DFT results

According to HSE06, LiCaAs (space group Pnma) has a calculated band gap of 1.80 eV.

At the r2SCAN level, CaNiIn2 (space group Cmcm) shows a formation energy of -0.44 eV atom⁻¹.

At the r2SCAN+rVV10 level, Ca3Ti2O7 (space group Cmc21) shows a total magnetic moment per atom of 0.00 μB per atom.

According to r2SCAN+rVV10, a Ti2BN(111) slab (space group Cmcm) has a vacuum work function of 3.67 eV.